Simulation summary

AgMgIrF6 (P-31c) by DFT-r2SCAN => energy above hull 59 meV/atom, cohesive energy 4.08 eV/atom, density 5.73 g/cm³, formation energy with spin-orbit coupling -2.208 eV/atom
CrPbK2Cl6 (P-1) by DFT-HSE06 => sizes of the largest moments within atomic spheres (Cr) 3.44 μB
Hg3H2As2O8 (C2/c) by r²SCAN+rVV10 shifted to the HSE06 gap => refractive index at 589 nm (along a) 1.98, refractive index at 589 nm (along b) 2.02, refractive index at 589 nm (perpendicular to the ab plane) 2.33
Al4Pd3MgSr2 (P-4m2) by DFT-r2SCAN => states at the Fermi level per eV per atom of its element (Sr 4d) 0.67, states at the Fermi level per eV per atom of its element (Pd 4d) 0.25, states at the Fermi level per eV per atom of its element (Al 3p) 0.84